Calculated properties

- Langmuir–Hinshelwood step cyclo[CCH₂CH₂CH(O)CHCH₂CH₂CH](a) + O(a) → cyclo[CCH(O)CH₂CH₂CCHCH₂CH₂](a) + OH(a) over Rh(211): RPBE//rev-vdW-DF2 (remark: not checked against measurements) ΔE_rxn (species adsorbed separately) 0.17 eV
- otherwise H-covered Si(001)-2×1, with its top layer of Ge, band of the symmetric Ge-B stretch of BH2 bonded to two Ge (one mode per cell) at the reacting site after the step B2H6(g) → BH3* + BH3(g) (at the two atoms of one dimer (bare Ge and bare Ge)), in-plane cell area of 2.4 nm²: DFT (PBEsol) (remark: the product may have lower forms) average length of the bonds undergoing the stretching vibration 2.158 Å
- amorphous In-Ga-Zn-O (In:Ga:Zn = 3:1:2), 13 non-hydroxyl O atoms (those within 4 Å of the defect) at interstitial H (charge +1; as a hydroxyl; nearest metals In at 2.6 Å, In at 2.6 Å, In at 2.7 Å, Ga at 2.8 Å and Ga at 2.9 Å): r2SCAN meta-GGA (remark: not checked against measurements; a learned potential made the glass; without the cell's charged background, about 0.2 eV higher per unit of positive charge) average initial-state O 1s core-level binding energy shift relative to the same atoms in the defect-free structure 0.05 eV
- gaseous Mo(OMe)3, name: trimethoxomolybdenum: PBE0-D3(BJ)//ωB97X-D3(BJ) (remark: not checked against measurements; a ground state's spin is unsure) adiabatic IE 6.60 eV
- fluorinated silicate glass (SiOF) containing 7 at.% F (Si₃₆F₈O₆₈ cell), one NH3 molecule: transition-state theory on PBE0-D3(BJ) on r²SCAN+rVV10 geometries (remark: not checked against measurements; the glass is a bond-switching model; may hold only below about 10^5 Pa; uncertain by an order of magnitude or more; a real film may be far more permeable; in some cells a lower path may be missing) 5-cell median of log₁₀ permeability at 25 °C in the dilute limit, with permeability in mol·m/(m²·s·Pa) -22.2
- InGaZnO₄ [#10], P_O defect, Ga and Zn ordered in rows, charge +2, spin 1/2, on the O site with 2 Ga and 2 Zn at a mean 2.03 Å, about C1 symmetry, nucleus: P with 1 O at 1.61 Å, 1 Zn at 2.30 Å and 2 Ga at 2.32 Å, part of the defect and with the most spin: HSE06 hybrid DFT (remark: this charge is never the stable one; the isotropic part lacks core polarization) eigenvalue of A(³¹P) closest to zero -93.3 MHz, ³¹P principal hyperfine coupling constant (intermediate in magnitude) -106 MHz, ³¹P A-tensor principal component of greatest magnitude 528 MHz
- α-quartz SiO₂ [#154], Fe_Si defect, total magnetic moment 3 μB for q = +1 and 4 μB for q = 0: HSE06 hybrid DFT (remark: from an extrapolated curve; such barriers missed their lab check, and real ones can be far lower) hole capture barrier Eb (classical, CCD, initial charge state q = 0) 0.06 eV, activation barrier for capture of a hole at charge 0, Marcus model 0.07 eV
- gaseous AlMe(SMe), name: (methanethiolato)(methyl)aluminium: ωB97M-V//ωB97X-D3(BJ) (remark: not checked against measurements) vertical ionisation energy (VIE) 7.18 eV, adiabatic IE 6.36 eV, vertical electron affinity EA_v 1.05 eV, adiabatic EA 1.47 eV, first VDE of the corresponding monoanion 1.74 eV